[HSE] orthorhombic Sb4O4TeS in #65: V/N = 17.2 Å^3/atom